First-principles data

1. Zn6S5Se in P3m1: PET-MAD-S 1.6 (machine-learned potential) volume per atom 20.1 Å^3/atom